Simulation summary

oxidation reaction of SiH(GeH3)2-GeH3 (cluster representation of SiGe) at its Si–Ge bond with the aqueous H2O2/F⁻ system, 3 extra explicit H2O, preassociated etchant at 1 mol/L, multistep oxidation; r²SCAN-D4/SMD//B3LYP-D4 (remark: this method missed its lab check; the change with temperature is unreliable; ωB97M-V's barriers for Ge and SiGe are far above those from measured etch rates); common logarithm of the transition-state theory (TST) rate per bond per second with 1 molar pre-associated etchant at 80 °C 0.8
Ga,P co-doped antipolar orthorhombic Pbca Hf0.5Zr0.5O2 with 9.38% Ga and 9.38% P on the cation sites, 0 GPa, Hf13Zr13Ga3P3O64 quasirandom supercell, single configuration; HSE06 on r²SCAN+rVV10 geometries (remark: not checked against measurements); calculated energy gap (counting any defect levels) 4.99 eV
polar orthorhombic (Pca21) Hf0.5Zr0.5O2 with Mg on 6.25% of the cation sites and compensating vacancies on 3.12% of the O sites, clamped to the polar phase's (001) plane at +2% biaxial strain, in its own lowest orientation, one quasi-random Hf15Zr15Mg2O62 cell; r²SCAN+rVV10; O effective coordination number 3.3; mean bond length around O 2.137 Å
nitrided SiO2 on Si0.75Ge0.25(110) pseudomorphically strained to Si, Si atom (bonded to 2 Si at 2.32 to 2.34 Å and 1 Ge at 2.38 Å; 0.0 Å from the defect's centre; 1.0 Å into the Si0.75Ge0.25 from the interface) at a Si dangling bond (backed by two Si and one Ge) (charge 0; spin moment 1 μB; 1.0 Å into the Si0.75Ge0.25 from the interface) in a stack; HSE06 hybrid DFT (remark: one small model of the interface); IAO atomic charge of silicon in the electronic ground state -0.06 e
bare tetragonal SrTiO3(001), SrO-ended, ordered monolayer of the thiol C6H6S (R-SH → RS* + H*, R = phenyl, H* on a surface anion), 3-molecule cell, 4.95 molecules/nm²; rev-vdW-DF2 (remark: this kind of calculation missed its lab check; protons moved, so the layer isn't quite the equation's product); monolayer thickness (top atom of the uncoated surface to top atom of the molecules, excluding H) 6.5 Å
reaction Al(EtCp)(CH3)2* → Al(CH3)2* + (EtCp)* on Al/Ir-terminated IrAl(110); optB88-vdW//rev-vdW-DF2 (remark: the same calculation in rev-vdW-DF2 missed its lab check; an adsorbate's ring lies on the surface, and has nearly left its metal); activation energy (E_a) relative to the adsorbed reactant state 0.47 eV
cubic yttrium sesquioxide, Si incorporated on the Y sublattice, Y site with 6 O ligands, mean bond length 2.28 Å, net spin moment 0 μB when the charge is -1 and 1 μB when it is -2, metastable geometry at charge -1; r2SCAN meta-GGA (remark: it has rearranged away from the named sites; the host also self-traps holes; such values missed their lab check); free-to-bound emission linewidth at 0 K (hole capture in charge state -2) 0.49 eV
amorphous In-Zn-O with In:Zn = 5:1, O atom (bonded to 4 In; 3.09 Å from the defect) at an O vacancy holding two H (charge +2; as one H on metal and a hydroxyl; the missing O was bonded to 3 In; nearest metals In at 2.0 Å, In at 2.3 Å, In at 2.7 Å, Zn at 2.8 Å and In at 3.5 Å); r2SCAN meta-GGA (remark: not checked against measurements; a learned potential made the glass; without the cell's charged background, about 0.2 eV higher per unit of positive charge; with the core hole its sign may differ); initial-state O 1s core-level shift (CLS) from the mean O binding energy in the defect-free film 0.79 eV; initial-state O 1s core-level shift (CLS) from the same atom's binding energy in the pristine structure 0.32 eV
cation-deficient wurtzite Zn0.67Mg0.33O with 2.08% of cation sites vacant to compensate La on 4.17% of cation sites, 0 GPa, Zn29Mg16La2O48 quasirandom supercell, single configuration; DFT (PBEsol) (remark: not checked against measurements); a lattice parameter 3.291 Å; c 5.138 Å
amorphous In-Zn oxide (In:Zn = 1:2), O atom (bonded to 2 In and 2 Zn at 1.92 to 2.58 Å), defect-free, quenched sample 4; r²SCAN with semicore states (remark: such values missed their lab check; a learned potential made the glass); nuclear quadrupole coupling constant C_Q of ¹⁷O 3.13 MHz
amorphous Ga-Zn oxide (Ga:Zn = 5:1), mean spectrum of 8 random O atoms, defect-free, quenched sample 7, 1 eV broadening, energy scale calibrated to ZnO's measured peak; r²SCAN with half a core hole (remark: not checked against measurements; a learned potential made the glass); O K-edge XANES peak cross-section (only peak) 1.10 Mb
slab of GaN with SiO2-covered polar faces, added F atom (bonded to 2 Ga at 2.08 to 2.13 Å with an angle of 114°; 1.4 Å into the GaN from the interface at the Ga face (0001) of GaN) at an N vacancy with added F (charge +2; 1.4 Å into the GaN from the interface at the Ga face (0001) of GaN) in a stack; HSE06 ΔSCF (remark: atoms' shifts narrowly missed their lab check; one small model of the interface); fluorine 1s core-electron binding energy (ref. GaN VBM, single-line experimental calibration) 684.89 eV
ordered Hf0.5Zr0.5O2 (space group Pc), W incorporated on the Hf sublattice neighboring the H interstitial, spin-polarized, total moment 0 μB at charge state +3 and 1 μB at charge state +2; DD-r²SCAN (remark: the pair isn't bound at some charges; the host also self-traps holes; such values missed their lab check); vertical luminescence energy for valence-band hole capture, initial defect charge +2 2.17 eV; Franck-Condon photoionization energy for hole release from charge +3 4.21 eV
bare In0.5Ga0.5As(110), O atom (bonded to H and C; donating an H bond to O) of intact adsorbed acetylacetone (enol), coverage 0.69 per nm²; HSE06 ΔSCF on r²SCAN+rVV10 geometries (remark: its lab check passed, but had no case like this; the alloy is an ordered stand-in; less sure, as electrons probably drifted into a level that the hole pulls down); O 1s core-level binding energy (CLBE, from the surface's pre-adsorption vacuum level, aligned to one measured peak) 538.56 eV
gas-phase ligand exchange Ru(CH3)Cp(CO)2 + GeH4 → RuHCp(CO)2 + GeH3CH3; transition-state theory with Eckart tunneling on PW6B95-D3(BJ)//ωB97X-D3(BJ) (remark: not checked against measurements; part of the path wasn't followed, so the barrier may be higher; a far lower saddle may exist); log₁₀[k_∞(100 °C)/(cm³ molec⁻¹ s⁻¹)] -40.3; log₁₀[k_∞(200 °C)/(cm³ molec⁻¹ s⁻¹)] -34.7; log₁₀[k_∞(300 °C)/(cm³ molec⁻¹ s⁻¹)] -31.0; log₁₀[k_∞(400 °C)/(cm³ molec⁻¹ s⁻¹)] -28.4
amorphous In-Ga-Zn oxide (In:Ga:Zn = 3:2:1), O atom (bonded to 4 In; 3.11 Å from the defect) at an O vacancy holding one H (charge -1; as H on metal; the missing O was bonded to 2 In and 1 Ga; nearest metals Ga at 1.9 Å, In at 2.3 Å, In at 2.3 Å, In at 3.3 Å and In at 3.5 Å); HSE06 on r²SCAN geometries (remark: such values missed their lab check; a learned potential made the glass; it may ionize in a larger cell; metals trap two of the electrons, and in HSE06 such forms are almost never as stable as charge +1); nuclear quadrupole coupling constant C_Q of ¹⁷O 2.45 MHz
O vacancy with added H near the interface of orthorhombic Hf0.5Zr0.5O2(100) on amorphous SiO2, depth into orthorhombic Hf0.5Zr0.5O2 from interface 2: 0.3 Å; r2SCAN meta-GGA (remark: one site in one model; the defect moves or rebonds away from this site; the passivant doesn't stay bonded at the defect; includes a wider rearrangement of the stack; its depth differs with its charge; not checked against measurements); passivation energy ΔE_pass relative to gas-phase H2 (negative = exothermic), E_F at midgap of orthorhombic Hf0.5Zr0.5O2 0.07 eV
amorphous MoN with one Mo atom replaced by Sn, site-averaged; PBEsol on r²SCAN geometries (remark: not checked against measurements; a learned potential made the glass); E_sub with μ_Sn and μ_Mo set to the bulk elements 2.88 eV
reaction between adsorbed Ru(CH3CH(CH2)CH3)Cl3 and adsorbed atomic hydrogen giving adsorbed RuCl3 and CH3CH(CH3)CH3 on the (110) surface of RuAl terminated by aluminum and ruthenium; rev-vdW-DF2 (remark: this method missed its lab check); transition-state energy relative to the separately adsorbed reactants 0.95 eV
amorphous In-Ga oxide (In:Ga = 1:1), O atom (neighbours In at 2.22 Å (which has 5 O), In at 2.24 Å (5 O), Ga at 2.24 Å (5 O), In at 2.30 Å (5 O); 2.42 Å from the defect) at an O vacancy (charge +2; the missing O was bonded to 2 In and 1 Ga; nearest metals In at 1.9 Å, In at 2.3 Å, Ga at 2.6 Å, Ga at 3.1 Å and In at 3.2 Å); r²SCAN with half a core hole (remark: such values missed their lab check; a learned potential made the glass); O K-edge absorption onset shift relative to the same atom without the defect -0.12 eV; O K-edge XAS spectral centroid relative to that of the same atom in the absence of the defect -0.33 eV
bare p(2x2) Si(100) slab with buckled Si–Si dimers, band of the Hf-N stretch of N bonded to two C and Hf (mixed with the rock of CH3 bonded to N; symmetric N-C stretch of CH3 bonded to N; the higher in wavenumber of 2 such; one mode per cell) at the reacting site after the step HfCp(NMe2)3 → Hf(C5H5)(NMe2)2* + NMe2*, 1.2 nm² supercell; r²SCAN+rVV10 (remark: the product may have lower forms); harmonic vibrational wavenumber ν̃ 542 cm-1; harmonic freq. (deuterated, H → D) 475 cm-1
atomic I adsorbed on Co/Si-terminated CoSi(100) precovered with 3.4 CH2CHCH2 per nm², 1.17 nm² surface supercell; rev-vdW-DF2; shortest I-Co distance (adsorbate I, surface Co) 2.57 Å
zircon (ZrSiO4), Ir incorporated on the Si sublattice; DD-RSH-CAM (remark: spin-orbit coupling matters here, and is left out; less sure for a partly filled d or f shell; an unsure finite-size correction); transition level ε(−5/−4) measured from the VBM 6.91 eV; transition level ε(−5/−4) measured down from the CBM 1.08 eV
GaAl3P4 (space group P-43m), Ir on Ga's site, an ordered alloy; r2SCAN meta-GGA (remark: this charge state isn't settled); QTAIM charge of the Ir atom with the defect in the 0 charge state -0.13 e
the reaction CHC(O)CCHCO* → CHCC(CH)O* + CO* on Ir(100); rev-vdW-DF2; TS bond distance of the cleaving C–C bond 1.81 Å; absolute value of the transition-state imaginary frequency, frozen slab 373 cm-1; Q_ads^TS (Bader, net) -0.82 e; zero-point energy contribution to the forward activation barrier -0.05 eV
H-covered Si(001)-2×1, strained by −1.5% in its plane, neutral Pb atom on Si's site, 2.29 nm² cell; ωB97M-V//r²SCAN+rVV10 (remark: r2SCAN+rVV10 missed its lab check); segregation energy from layer 9 to layer 6, negative if favorable -0.02 eV
4H-carborundum, Mg incorporated on the Si sublattice neighboring Ti incorporated on the Si sublattice, at the h site of Si and the k site of Si, spin moment 3 μB in charge state +1 and 2 μB in charge state 0; HISS (remark: the spin is unsure; the pair isn't bound at some charges); mass-weighted structural difference ΔQ = (Σ m_i ΔR_i²)^½ between charge states +1 and 0 0.89 amu^½ Å; largest atom displacement on changing charge state, +1/0 0.10 Å
Ge(001)-(2×1):H surface, apart from the reacting sites, reaction Br* + H* → HBr(g) (recombinative desorption) at facing atoms of two dimer rows (Ge-Br and Ge-H), surface cell area 2.56 nm²; r²SCAN+rVV10; d(Br–H) at the TS (bond formed) 1.50 Å; transition-state interatomic distance of the Ge–H bond broken in the reaction 2.11 Å; transition-state interatomic distance of the Ge–Br bond broken in the reaction 3.58 Å; lower bound on the magnitude of the imaginary frequency at the transition state 15 cm-1
diffusion of the pair of substitutional P and a vacancy on Si sites along the (211) twin boundary in C11b WSi2; DFT (PBEsol) (remark: not checked against measurements); defect formation energy at the boundary minus that of the same defect in bulk WSi2 -0.60 eV
Si2N2O (disilicon dinitride oxide) (space group Cmc2_1), C incorporated on the N sublattice neighboring C incorporated on the N sublattice, charge -1, spin 1/2, about C1 symmetry, nucleus: N with 3 Si at 1.71 to 1.75 Å, 5.53 Å from the atom with the most spin; DD-PBE0 on HSE06 geometries; isotropic ¹⁴N hfcc 4.53 MHz; ¹⁴N anisotropic hyperfine constant b (A∥ = a + 2b) 0.56 MHz; ¹⁴N nuclear quadrupole coupling constant -2.25 MHz; Voronoi atomic spin population ρ 0.011 electrons
the gas-phase oxidative addition Rh(Me-amd)(CO) + HBr → RhH(Me-amd)Br(CO), Me-amd: N,N'-dimethylacetamidinate; PW6B95-D3(BJ)//ωB97X-D3(BJ) (remark: the same calculation in ωB97M-V missed its lab check on transition metals' reaction enthalpies); heat of reaction ΔH at 298 K -152.7 kJ mol⁻¹
amorphous In-Zn-O with In:Zn = 1:3, Zn atom (bonded to 4 O; 3.45 Å from the defect) at an O vacancy (charge 0; the missing O was bonded to 2 In and 1 Zn; nearest metals Zn at 1.2 Å, In at 1.9 Å, In at 2.1 Å, Zn at 3.2 Å and Zn at 3.4 Å); r2SCAN meta-GGA (remark: such values missed their lab check; a learned potential made the glass); zinc-67 quadrupolar coupling C_Q 12.3 MHz; EFG tensor asymmetry 0.73